| Compound | Symmetry | System | Method | Remark | Minimum anti-site pair energy [eV] |
|---|---|---|---|---|---|
| Cu3WAsSe3 | R3m | elements: metals | r2SCAN meta-GGA | another defect is cheaper | 2.87 |
| Ti3Cu4Sn4 | I-42m | elements: metals | r2SCAN meta-GGA | - | 1.95 |
| Mn5SiB2 | I4/mcm | elements: metals | r2SCAN meta-GGA | - | 1.58 |
| ErIr2Al3 | P6/mmm | elements: metals | r2SCAN meta-GGA | - | 1.34 |
| HgSb2O6 | P-31m | elements: metals | r2SCAN+rVV10 | - | 4.88 |
| Cu2WTe4 | I-42m | elements: metals | r2SCAN+rVV10 | another defect is cheaper | 2.32 |
| Hf2N2Te | P-3m1 | elements: metals | r2SCAN meta-GGA | another defect is cheaper | 10.49 |
| Ca2Ag2InV3O12 | Cc | elements: metals | r2SCAN meta-GGA | - | 0.06 |
| Nb2SiC | P63/mmc | elements: metals | r2SCAN meta-GGA | - | 4.66 |
| SmMgGe | I4/mmm | elements: metals | r2SCAN meta-GGA | - | 2.36 |
| perovskite BaHfS3 | - | elements: metals | r2SCAN+rVV10 | - | 4.32 |
| MgMoN2 | P-6m2 | elements: metals | r2SCAN meta-GGA | - | 4.89 |